DFT results

- monoclinic Zn$_{2}$CuSb$_{2}$O$_{8}$ (space group C2/m): HSE calculated electronic band gap 2.58 eV
- monoclinic TaCOF$_{7}$ (space group Cm): HSE calculated electronic band gap 8.21 eV
- monoclinic ScY$_{2}$Rb$_{3}$Se$_{6}$ (space group C2/m): HSE calculated electronic band gap 2.64 eV
- tetragonal CaLiO (space group P4$_{2}$/mmc): r²SCAN calculated electronic band gap 0.00 eV
- monoclinic Mo$_{2}$Al$_{2}$BiSmO$_{12}$ (space group Pc): r2SCAN+U (remark: 4f levels left out) calculated electronic band gap 2.34 eV
- triclinic SnZr$_{3}$O$_{8}$ (space group P1): G0W0 with spin-orbit coupling calculated electronic band gap 5.57 eV
- rhombohedral VAl$_{3}$O$_{7}$ (space group R3m): HSE calculated electronic band gap 4.91 eV
- orthorhombic TlSbS$_{4}$ (space group Pcca): r2SCAN+rVV10 calculated electronic band gap 0.20 eV
- rhombohedral H$_{3}$O$_{4}$N (space group R3c): HSE calculated electronic band gap 5.79 eV
- orthorhombic ZnGe$_{2}$Se (space group Pmn2$_{1}$): HSE calculated electronic band gap 1.15 eV
- CaAsPO6 (space group P-6c2): DD-r2SCANH with spin-orbit coupling calculated electronic band gap 8.17 eV
- cubic V$_{2}$ZrO$_{7}$ (space group Pa-3): DD-r2SCANH with spin-orbit coupling calculated electronic band gap 5.17 eV [experiment: optical gap = 2.05 eV (ceramic, 298 K, UV-vis absorption)]